First-principles data

With mBEEF, we obtain for PbLi2GeSe4 in No. 121 (remark: doubtful: it relaxed to a cell whose proportions differ from the given one's by over 8%) an energy of formation of -0.79 eV per atom.

Calculations on NiFeZr4As2 in No. 6 with LDA (remark: doubtful: it includes the strain energy of another functional's geometry) yield an energy of formation of -0.82 eV per atom.

With mBEEF, we obtain for VMoSiC3 in P3m1 (remark: doubtful: it includes the strain energy of another functional's geometry) an energy of formation of 0.20 eV per atom.

With AM05, we obtain for Hg3Zn3SSe5 in P3m1 (remark: doubtful: it includes the strain energy of another functional's geometry) an energy of formation of -0.39 eV per atom.

Calculations on Ag5PS4Cl2 in No. 38 with PBEsol yield an energy of formation of -0.29 eV per atom.

Calculations on SrN in C2/m with SevenNet-0 (machine-learned potential) yield an energy of formation of -0.56 eV per atom.

With MS0, we obtain for NbWRe2Te8 in Pmm2 (remark: doubtful: it includes the strain energy of another functional's geometry) an energy of formation of -0.07 eV per atom.

Calculations on RuAl5Cu2 in P-6m2 with GAM (remark: doubtful: it includes the strain energy of another functional's geometry) yield an energy of formation of 0.10 eV per atom.

With HSE06, we obtain for PdCo3 in No. 187 (ferromagnetic) (remark: doubtful: it includes the strain energy of another functional's geometry) an energy of formation of -0.07 eV per atom.

Calculations on PtNi3S6 in R-3 (R-3 order with 12% unlike pairs) with PET-OMat-S (machine-learned potential) yield an energy of formation of -0.27 eV per atom.

Calculations on PbBaTe2 in No. 123 with LDA yield an energy of formation of -1.01 eV per atom.

Calculations on La4CoBi2 in P21/m with PBEsol yield an energy of formation of -0.63 eV per atom.

With HSE06, we obtain for Pd5Hf in No. 65 (remark: doubtful: it includes the strain energy of another functional's geometry) an energy of formation of -0.78 eV per atom.

With LDA, we obtain for PdScLiGe in No. 93 (remark: doubtful: it includes the strain energy of another functional's geometry) an energy of formation of -0.52 eV per atom.

With PBEsol, we obtain for CuGdGe in No. 194 an energy of formation of -0.72 eV per atom.

With PBEsol, we obtain for AgW2 in No. 69 an energy of formation of 0.42 eV per atom.

With PET-OMAD-S (machine-learned potential), we obtain for Ag4RhSc5 in No. 123 an energy of formation of -0.44 eV per atom.

Calculations on NiZnO2 in No. 47 with HSE06 (remark: doubtful: it includes the strain energy of another functional's geometry) yield an energy of formation of -1.44 eV per atom.

With r²SCAN, we obtain for CoCdO2 in No. 129 (remark: not the ground state) an energy of formation of -1.03 eV per atom.

Calculations on Al3B5N6As2 in No. 25 with r2SCAN+D3(BJ) yield an energy of formation of -0.39 eV per atom.

Calculations on ZnHfN2 in I41/amd with TM (remark: doubtful: it includes the strain energy of another functional's geometry) yield an energy of formation of -1.01 eV per atom.

With MACE-MPA-0 (machine-learned potential), we obtain for Fe15Mn in No. 221 an energy of formation of 0.02 eV per atom.

With PBEsol, we obtain for AlKSTe in No. 24 an energy of formation of -0.96 eV per atom.

Calculations on TiTaCa2O6 in No. 146 with HSE06 (remark: doubtful: it includes the strain energy of another functional's geometry) yield an energy of formation of -3.10 eV per atom.